Calculated properties

We ran r2SCAN and r2SCAN+rVV10 on In2 Te3 (space group No. 109) (remark: signs depend on the cell's orientation) and found that its linear electro-optic coefficient r33 is -2.44 pm/V, its linear electro-optic coefficient r13 is 1.10 pm/V and its linear electro-optic coefficient r51 is -0.41 pm/V. We ran HSE06 with spin–orbit coupling on holes in half-Heusler LuNiBi (space group No. 216) and found that its peak τ-scaled power factor σS²/τ at 300 K is 4.2 ×10¹⁰ W/(m K² s), its peak τ-scaled power factor σS²/τ at 600 K is 11 ×10¹⁰ W/(m K² s) and its peak τ-scaled power factor σS²/τ at 900 K is 18 ×10¹⁰ W/(m K² s).